1. low quartz (O₂Si), F substitutional on O next to a Mg substitutional on Si (FO–MgSi), charge 0, spin 1/2, about C1 symmetry, nucleus: O with 2 Si at 1.60 to 1.63 Å, 2.54 Å from the atom with the most spin: HSE06 (remark: HSE06, which gave the structure, may spread the hole too far) p-projected spin magnetization within the atom's PAW sphere 0.043 electrons